First-principles data

Q: What does r2SCAN meta-GGA give for CaO3 (Aea2)?
A: The maximum distance from Ca to its first-shell neighbors is 3.045 angstrom.

Q: What does DFT (PBEsol) give for Mg2PdZn (Immm)?
A: The near-Fermi-level density of states (DOS, window half-width ≈ 0.4 eV) is 0.303 states/eV per atom.

Task: estimate the HSE06 hybrid DFT result for L12 AgPd3 (-1.5% biaxial strain in the (001) plane) (remark: doubtful).
Answer: average Fermi velocity 3.922 10⁵ m/s

Q: What does DFT (PBEsol) give for Cu2SrSiS3Se (P1)?
A: The cell volume per atom is 20.5 Å³ per atom.